Simulation summary

HSE06 gives a H interstitial in Li$_{2}$CdSiS$_{4}$ (Pmn2$_{1}$) a transition level above valence band (+1/-1) of 2.62 eV and a transition level below conduction band (+1/-1) of 1.25 eV.